First-principles data

At the DFT (r2SCAN) level, tetragonal Pd<sub>3</sub>Th (I4/mmm) shows a total magnetic moment per atom of 0.00 μ_B/atom. According to DFT (r2SCAN), orthorhombic indium(III) fluoride (Imma) has a total magnetic moment per atom of 0.00 μ_B/atom. At the r2SCAN+rVV10 level, triclinic BeBiF<sub>5</sub> (P1) shows a total magnetic moment per atom of 0.00 μ_B/atom. According to DFT (r2SCAN), orthorhombic Li<sub>2</sub>GeWN<sub>4</sub> (Pmn2<sub>1</sub>) has a total magnetic moment per atom of 0.00 μ_B/atom. According to DFT (r2SCAN), tetragonal NiSrNa<sub>3</sub>Ge (P4/nmm) has a total magnetic moment per atom of 0.00 μ_B/atom. At the r2SCAN+D3 level, cubic perovskite caesium calcium bromide (Pm-3m) shows a total magnetic moment per atom of 0.00 μ_B/atom. According to DFT (r2SCAN), RhCd2 (I4/mmm) has a total magnetic moment per atom of 0.00 μ_B/atom. According to DFT (r2SCAN), hexagonal Mg<sub>2</sub>LuB<sub>6</sub> (P6/mmm) has a total magnetic moment per atom of 0.00 μ_B/atom. According to r2SCAN+rVV10, monoclinic AlHgS<sub>2</sub> (C2/m) has a total magnetic moment per atom of 0.00 μ_B/atom. At the r2SCAN+D4 level, GaPCl8 (P-4m2) shows a total magnetic moment per atom of 0.00 μ_B/atom. At the DFT (LDA) level, half-Heusler SnIrNb shows a total magnetic moment per atom of 0.00 μ_B/atom. At the DFT (r2SCAN) level, NaLiWO4 (Imma) shows a total magnetic moment per atom of 0.00 μ_B/atom. According to r2SCAN+rVV10, tetragonal PbCsClF<sub>2</sub> (P4mm) has a total magnetic moment per atom of 0.00 μ_B/atom. At the DFT (r2SCAN) level, hexagonal Bi<sub>2</sub>PdZr<sub>6</sub> (P-62m) shows a total magnetic moment per atom of 0.00 μ_B/atom. At the r2SCAN+rVV10 level, cubic TlNaCl<sub>2</sub> (Fd-3m) shows a total magnetic moment per atom of 0.00 μ_B/atom. According to r2SCAN+rVV10, cubic Tl<sub>3</sub>RbI<sub>4</sub> (Pm-3m) has a total magnetic moment per atom of 0.00 μ_B/atom. At the r2SCAN+rVV10 level, hexagonal Pt<sub>2</sub>La<sub>2</sub>I (P6<sub>3</sub>/mmc) (remark: the magnetic order is undecided) shows a total magnetic moment per atom of 0.13 μ_B/atom. According to DFT (r2SCAN), SrCaIBr3 (P21) has a total magnetic moment per atom of 0.00 μ_B/atom. According to DFT (r2SCAN), Li2ReRu2Rh3 (P-6m2) (remark: the magnetic order is undecided) has a total magnetic moment per atom of 0.06 μ_B/atom. At the DFT (r2SCAN) level, orthorhombic NiLuGeSi<sub>2</sub> (Cmmm) shows a total magnetic moment per atom of 0.00 μ_B/atom. According to r2SCAN+rVV10, trigonal Nb<sub>3</sub>TlNa<sub>2</sub>O<sub>9</sub> (P3c1) has a total magnetic moment per atom of 0.00 μ_B/atom. According to r2SCAN+rVV10, HgSnCl2 (P-3m1) has a total magnetic moment per atom of 0.00 μ_B/atom. According to r2SCAN+rVV10, hexagonal barium titanium sulfide (P6<sub>3</sub>/mmc) has a total magnetic moment per atom of 0.00 μ_B/atom. According to DFT (r2SCAN), trigonal Li<sub>3</sub>H<sub>2</sub> (P-3m1) has a total magnetic moment per atom of 0.00 μ_B/atom.